[DFT (LDA)] AlNaS2 (P-3m1): volume = 17.3 Å³/atom